DFT results

wurtzite GaN (P63mc), +3% shear strain between [1-100] and [0001] by GFN1-xTB (tight binding) → strain-induced change in total energy 1.539 meV atom⁻¹, shearing stress (τ) 1.264 GPa
Gd2O2Se (P-3m1), +1.5% uniaxial strain along [0001] by PBE+U → total magnetic moment per atom 2.80 Bohr magnetons per atom